Simulation summary

GaN in Fmm2, at 1.5 GPa by HSEsol -> calculated band gap 1.7 eV [measured: GaN (wurtzite, P63mc) at ambient pressure: band gap 3.4 eV (at Γ)]